Relaxed structures from a DFT study of Te on As's site next to a vacancy of Ga in InGaAs2 (P-4m2); In and Ga in alternate (001) planes (the real alloy is mostly random)

They can include metastable forms, forms that only their symmetry keeps from distorting, and reference structures, such as a clean host or a free molecule. Many lattices were held, and may come from another functional. Learned potentials proposed many of the starting structures, and made any amorphous part.

A supercell with the defect (107 As, 53 Ga, 54 In and 1 Te atoms, charge -2), relaxed in r2SCAN:
215
Lattice="12.459 -12.459 0 12.459 12.459 0 0 0 17.7673" pbc="T T T"
In 12.46 -4.183 0.019
In 16.61 -4.183 0.019
In 4.16 -4.133 -0.001
In 8.309 -4.149 0.005
In 20.762 -4.15 0.005
In 12.457 -0.007 0.001
In 16.614 -0.006 0.001
In 12.452 8.325 -0.001
In 12.441 -12.31 0.078
In 12.441 -8.411 0.085
In 4.171 0.149 0.078
In 4.171 4.049 0.085
As 8.311 -6.229 1.608
As 12.476 -6.247 1.615
As 16.595 -6.247 1.615
As 4.159 -2.051 1.584
As 8.299 -2.068 1.61
As 12.459 -2.082 1.606
As 16.612 -2.082 1.606
As 20.771 -2.068 1.61
As 8.334 2.082 1.606
As 12.469 2.077 1.603
As 16.602 2.077 1.602
As 20.737 2.082 1.606
As 8.301 6.23 1.608
As 12.458 6.236 1.602
As 16.613 6.236 1.602
As 12.453 10.407 1.584
As 12.61 -10.362 1.786
As 4.003 2.097 1.785
Ga 10.436 -10.361 2.846
Ga 6.176 2.098 2.846
Ga 14.535 10.268 2.918
Ga 10.403 -6.25 2.958
Ga 14.536 -6.302 3.049
Ga 6.214 -2.073 2.968
Ga 10.381 -2.083 2.96
Ga 14.535 -2.082 2.966
Ga 18.69 -2.083 2.96
Ga 10.393 2.075 2.954
Ga 14.536 2.066 2.959
Ga 18.678 2.076 2.954
Ga 6.209 6.209 2.957
Ga 10.378 6.22 2.955
Ga 14.536 6.196 2.954
Ga 18.693 6.221 2.955
Ga 10.397 10.385 2.967
As 14.535 -8.487 4.118
Te 2.076 0.134 4.193
As 10.399 -8.321 4.307
As 6.237 -4.159 4.312
As 10.387 -4.159 4.311
As 18.683 -4.159 4.311
As 14.535 -4.148 4.308
As 6.241 0.023 4.287
As 10.388 -0.001 4.313
As 14.536 -0.002 4.313
As 18.682 -0.001 4.312
As 22.829 0.023 4.287
As 6.213 4.138 4.306
As 10.377 4.149 4.317
As 14.536 4.135 4.319
As 18.694 4.149 4.317
As 10.375 8.299 4.312
As 14.535 8.251 4.322
In 12.579 -8.267 5.81
In 16.492 -8.267 5.809
In 8.337 -8.301 5.904
In 4.164 -4.154 5.917
In 8.316 -4.152 5.921
In 12.469 -4.16 5.922
In 16.602 -4.16 5.922
In 20.755 -4.151 5.921
In 8.298 0.004 5.905
In 12.459 -0.002 5.922
In 16.612 -0.002 5.922
In 20.772 0.004 5.905
In 8.275 4.157 5.904
In 12.453 4.155 5.921
In 16.618 4.156 5.921
In 12.447 8.305 5.917
In 4.231 0.002 5.975
In 24.839 0.002 5.976
As 12.461 -10.327 7.503
As 8.308 -6.231 7.531
As 12.457 -6.248 7.516
As 16.614 -6.248 7.515
As 4.16 -2.091 7.547
As 8.308 -2.07 7.53
As 12.459 -2.077 7.533
As 16.612 -2.077 7.533
As 20.763 -2.07 7.53
As 4.151 2.132 7.503
As 8.3 2.082 7.523
As 12.457 2.078 7.532
As 16.614 2.078 7.532
As 20.77 2.083 7.523
As 8.304 6.228 7.531
As 12.458 6.231 7.535
As 16.613 6.231 7.535
As 12.451 10.368 7.547
Ga 10.398 -10.371 8.869
Ga 6.236 -6.231 8.884
Ga 10.394 -6.233 8.875
Ga 14.536 -6.232 8.865
Ga 18.677 -6.233 8.874
Ga 2.076 -2.07 8.895
Ga 6.238 -2.083 8.895
Ga 10.384 -2.08 8.885
Ga 14.535 -2.083 8.885
Ga 18.687 -2.08 8.885
Ga 22.833 -2.083 8.895
Ga 2.076 2.075 8.859
Ga 6.213 2.087 8.869
Ga 10.374 2.074 8.878
Ga 14.535 2.074 8.883
Ga 18.697 2.074 8.878
Ga 10.376 6.228 8.884
Ga 14.536 6.231 8.886
As 10.388 -8.303 10.24
As 14.536 -8.307 10.23
As 6.232 -4.158 10.249
As 10.388 -4.158 10.238
As 14.536 -4.16 10.236
As 18.683 -4.158 10.238
As 2.076 0.009 10.239
As 6.223 0.008 10.233
As 10.38 0 10.236
As 14.536 -0.002 10.237
As 18.691 0 10.236
As 22.848 0.007 10.233
As 6.225 4.155 10.239
As 10.379 4.151 10.237
As 14.536 4.152 10.238
As 18.692 4.151 10.237
As 10.38 8.301 10.249
As 14.535 8.308 10.244
In 8.312 -8.303 11.846
In 8.3 0.007 11.842
In 12.458 -0.001 11.846
In 16.613 -0.001 11.846
In 20.771 0.007 11.843
In 8.3 4.156 11.846
In 12.457 4.159 11.845
In 16.614 4.159 11.846
In 12.46 -12.444 11.855
In 12.467 -8.308 11.851
In 16.605 -8.307 11.851
In 8.315 -4.151 11.85
In 12.464 -4.163 11.851
In 16.607 -4.163 11.851
In 20.756 -4.15 11.851
In 4.152 -4.135 11.856
In 4.152 0.015 11.855
In 12.46 8.324 11.857
As 12.464 -10.375 13.468
As 8.309 -6.228 13.455
As 12.466 -6.233 13.464
As 16.605 -6.233 13.464
As 4.147 -2.062 13.464
As 8.306 -2.07 13.452
As 12.461 -2.079 13.453
As 16.61 -2.079 13.454
As 20.765 -2.07 13.453
As 4.148 2.084 13.468
As 8.305 2.08 13.454
As 12.46 2.079 13.452
As 16.611 2.079 13.453
As 20.766 2.08 13.454
As 8.303 6.231 13.455
As 12.46 6.237 13.453
As 16.611 6.237 13.453
As 12.465 10.397 13.465
Ga 10.381 -10.381 14.821
Ga 14.536 -6.265 14.843
Ga 6.232 -6.229 14.805
Ga 10.386 -6.241 14.816
Ga 6.229 -2.064 14.812
Ga 10.383 -2.082 14.807
Ga 14.536 -2.091 14.812
Ga 18.688 -2.082 14.807
Ga 22.842 -2.065 14.812
Ga 2.077 -2.038 14.843
Ga 6.231 2.078 14.821
Ga 10.381 2.073 14.805
Ga 14.536 2.073 14.807
Ga 18.69 2.073 14.805
Ga 6.226 6.218 14.815
Ga 10.381 6.23 14.805
Ga 14.536 6.238 14.809
Ga 14.536 -10.378 14.854
As 10.401 -8.304 16.171
As 14.535 -8.314 16.22
As 6.235 -4.152 16.155
As 10.388 -4.155 16.162
As 14.535 -4.162 16.168
As 18.683 -4.155 16.162
As 2.077 0.016 16.218
As 6.213 -0.001 16.169
As 10.382 -0.004 16.157
As 14.535 -0.005 16.158
As 18.689 -0.004 16.157
As 22.859 -0.001 16.169
As 6.211 4.155 16.171
As 10.382 4.153 16.154
As 14.536 4.154 16.156
As 18.689 4.153 16.154
As 10.378 8.307 16.155
As 14.536 8.315 16.162
In 8.315 -8.308 17.761
In 8.297 0.012 17.763
In 20.774 0.012 17.763
In 8.298 4.151 17.761
In 12.456 4.157 17.763
In 16.615 4.157 17.764
